Computed values

Calculations on neutral Zn on the Mn site in MnCoZn$_{2}$ (P4mm, tetragonal) (32-atom simulation cell) with r2SCAN yield a mean radial shift ⟨Δr⟩ of the defect's first neighbours (negative if inward) of 0.009 angstrom and a maximum atomic displacement in the host lattice of 0.040 angstrom. With r2SCAN, we obtain for the (100) surface of GaAlSb2 (Pmn21) (13.0 Å film) an E$_{surf}$ of 0.53 J/m2. Calculations on the (110) facet of Au$_{4}$Ag$_{3}$Al (P4/mmm, tetragonal) (4.2 Å thick film) with HSE06 (remark: doubtful: it includes the strain energy of another functional's geometry) yield an E$_{surf}$ of 0.91 J/m2. Calculations on a sheet of InGa3Se4 (P2/m) (1 layer) with r2SCAN+D3(BJ) (remark: doubtful) yield an electron affinity (EA) of 3.88 eV. With MACE-MPA-0 (machine-learned potential), we obtain for Li replacing Pd in MgRh$_{2}$PdB (P2/m, monoclinic) (1 in every 6 substituted) a substitution energy of 0.30 eV. With optB86b-vdW, we obtain for a (101) thin film of PdAuAl$_{4}$ (approximately 14 Å thick, {111} in cubic notation) a work function φ of 4.48 eV. Calculations on the (001) facet of Ba$_{2}$MgO$_{3}$ (C2/c, monoclinic) (6.2 Å thick film) with PBEsol yield an electron affinity (EA) of 1.65 eV. With rMS-RPBEl, we obtain for a neutral In vacancy (next to 6 As) in In3PAs2 (P-3m1) (24-atom cell) a D(E) averaged from about 0.4 eV below to about 0.4 eV above E$_{F}$ of 0.511 states/eV per atom. Calculations on Ba$_{2}$SnTiO$_{6}$ (Fm-3m, cubic) with PBEsol yield a volume of 13.3 Å^3/atom. With HSE06, we obtain for vanadyl difluoride (Cc, monoclinic) (remark: doubtful) a computed maximum bandgap in the neighbourhood of the Fermi energy of 3.362 eV. Calculations on neutral Hf on the Zr site in Hf$_{2}$ZrCr$_{2}$N$_{5}$ (R-3m, rhombohedral) (40-atom simulation cell) with r2SCAN yield a mean radial shift ⟨Δr⟩ of the defect's first neighbours (negative if inward) of -0.037 angstrom and a maximum atomic displacement in the host lattice of 0.037 angstrom. With r2SCAN, we obtain for Zr replacing Sc (site 3 of 4) in Sc$_{5}$In$_{3}$N$_{8}$ (P2/m, monoclinic) (1 in every 10 substituted) an a-axis lattice constant of 6.428 angstrom, a unit cell dimension b of 3.242 angstrom, a c-axis length of 9.141 angstrom, an average bond length at the dopant site (6 nearest neighbors) of 2.240 angstrom and a relative change in volume per atom of 0.500 %.